Simulation summary

F-43m GaSb(110) on P3221 SiO2(10-10), fit 3 was studied in r²SCAN+rVV10, where its shortest interatomic distance across the interface equals 1.84 Å. hexagonal Pt2B (10-10) on a tetragonal silver indium sulfide (103) substrate was studied in r²SCAN+rVV10, where its shortest interatomic distance across the interface equals 1.83 Å and its interface dipole potential step ΔV equals -0.329 eV. P6/mmm LaGa2(10-11) on R-3m AgScO2(01-12), fit 2 was studied in r²SCAN+rVV10, where its shortest interatomic distance across the interface equals 1.95 Å and its interface dipole potential step ΔV equals 0.170 eV. ζ-Fe2N-type ditungsten carbide (010) on a tetragonal KAgO (110) substrate was studied in r²SCAN+rVV10, where its shortest interatomic distance across the interface equals 1.78 Å and its interface dipole potential step ΔV equals 2.23 eV. Within r²SCAN+rVV10, trigonal tantalum hemicarbide (0001) on a rhombohedral boron subphosphide (01-12) substrate is found to have a shortest interatomic distance across the interface of 2.34 Å and an interface dipole potential step ΔV of 0.558 eV. Within r²SCAN+rVV10, 3C-Ag (111) on a hexagonal cadmium selenide (11-20) substrate, fit 3 is found to have a shortest interatomic distance across the interface of 2.71 Å and an interface dipole potential step ΔV of -0.375 eV. Within r²SCAN+rVV10, face-centered cubic aluminum (100) on a rhombohedral LaCuO2 (01-12) substrate, fit 2 is found to have a shortest interatomic distance across the interface of 1.79 Å and an interface dipole potential step ΔV of 1.74 eV. trigonal discandium carbide (0001) on a B3 aluminum antimonide (111)B substrate was studied in r²SCAN+rVV10, where its shortest interatomic distance across the interface equals 2.86 Å and its interface dipole potential step ΔV equals -0.943 eV. tetragonal titanium aluminide (001) on a bixbyite lutetium oxide (100) substrate was studied in r²SCAN+rVV10, where its shortest interatomic distance across the interface equals 1.96 Å and its interface dipole potential step ΔV equals 0.410 eV. hexagonal Zr5Si3 (0001) on a trigonal lanthanum oxyselenide (0001) substrate was studied in r²SCAN+rVV10, where its shortest interatomic distance across the interface equals 2.02 Å and its interface dipole potential step ΔV equals 1.51 eV. Within r²SCAN+rVV10, Pm-3n V3Sn(100) on R-3m MgCN2(01-12) is found to have a shortest interatomic distance across the interface of 2.08 Å and an interface dipole potential step ΔV of 0.746 eV. body-centered cubic tantalum (110) on a rhombohedral NaScO2 (10-14) substrate was studied in r²SCAN+rVV10, where its shortest interatomic distance across the interface equals 2.08 Å and its interface dipole potential step ΔV equals 2.97 eV. Within r²SCAN+rVV10, trigonal zirconium ditelluride (0001) on a trigonal CaZn2As2 (0001) substrate is found to have a shortest interatomic distance across the interface of 2.77 Å and an interface dipole potential step ΔV of 0.384 eV. Within r²SCAN+rVV10, Pm-3m TlBr(100) on P-43m Cu3VSe4(100) is found to have a shortest interatomic distance across the interface of 2.37 Å. orthorhombic lead(II) oxide (100) on a trigonal silica (10-10) substrate was studied in r²SCAN+rVV10, where its shortest interatomic distance across the interface equals 1.63 Å. Within r²SCAN+rVV10, Fm-3m Al(100) on R-3m CuGaO2(01-12) is found to have a shortest interatomic distance across the interface of 1.82 Å and an interface dipole potential step ΔV of 0.285 eV. hexagonal Ta4AlC3 (0001) on a tetragonal tristrontium silicate (110) substrate was studied in r²SCAN+rVV10, where its shortest interatomic distance across the interface equals 1.75 Å and its interface dipole potential step ΔV equals 2.16 eV. Within r²SCAN+rVV10, tetragonal Nb3B2 (110) on an orthorhombic bismuth metasilicate (110) substrate is found to have a shortest interatomic distance across the interface of 1.99 Å and an interface dipole potential step ΔV of 1.86 eV. tin selenide (100) (Pnma) on a cuprite cuprous oxide (110) substrate was studied in r²SCAN+rVV10, where its shortest interatomic distance across the interface equals 2.26 Å. Within r²SCAN+rVV10, NiAs-type rhodium monotelluride (10-10) on a cubic rubidium auride (110) substrate is found to have a shortest interatomic distance across the interface of 2.74 Å and an interface dipole potential step ΔV of 2.21 eV. Within r²SCAN+rVV10, Fm-3m Cu(100) on P-421m AgYTe2(001) is found to have a shortest interatomic distance across the interface of 2.52 Å and an interface dipole potential step ΔV of 0.541 eV. I-4 Cu2ZnSnSe4(100) on Fd-3m C(100) was studied in r²SCAN+rVV10, where its shortest interatomic distance across the interface equals 1.97 Å. Within r²SCAN+rVV10, Fm-3m NdSb(100) on I222 Ag2BaSnSe4(001) is found to have a shortest interatomic distance across the interface of 2.74 Å and an interface dipole potential step ΔV of -0.979 eV. Within r²SCAN+rVV10, P6/mmm SrAg5(10-10) on C2/c SrSiO3(11-1) is found to have a shortest interatomic distance across the interface of 2.25 Å and an interface dipole potential step ΔV of 0.407 eV. tetragonal TiGa3 (101) on a hexagonal zinc sulfide (10-10) [4H polytype] substrate was studied in r²SCAN+rVV10, where its shortest interatomic distance across the interface equals 2.35 Å and its interface dipole potential step ΔV equals -0.578 eV. Within r²SCAN+rVV10, hexagonal beryllium (10-11) on a tetragonal zinc cyanamide (110) substrate is found to have a shortest interatomic distance across the interface of 1.68 Å and an interface dipole potential step ΔV of 0.00544 eV. Within r²SCAN+rVV10, Pm-3m SrTl(110) on F-43m TiNiSn(110), fit 2 is found to have a shortest interatomic distance across the interface of 2.79 Å and an interface dipole potential step ΔV of -1.11 eV. P21/m Nb2Se3(10-1) on Pbca HfO2(010), fit 2 was studied in r²SCAN+rVV10, where its shortest interatomic distance across the interface equals 2.38 Å and its interface dipole potential step ΔV equals -0.0480 eV. Within r²SCAN+rVV10, cubic Nb3Al2C (100) on a hafnium oxide (001) (Pbca) substrate, fit 2 is found to have a shortest interatomic distance across the interface of 1.84 Å and an interface dipole potential step ΔV of -0.724 eV. P213 RhSi(110) on Fd-3m Si(110) was studied in r²SCAN+rVV10, where its shortest interatomic distance across the interface equals 2.26 Å and its interface dipole potential step ΔV equals 0.0309 eV. Within r²SCAN+rVV10, trigonal SrMg2N2 (10-11) on a trigonal silica (10-10) substrate is found to have a shortest interatomic distance across the interface of 1.64 Å. tetragonal lithium cyanamide (101) on a silica (100) (I-42d) substrate was studied in r²SCAN+rVV10, where its shortest interatomic distance across the interface equals 1.70 Å.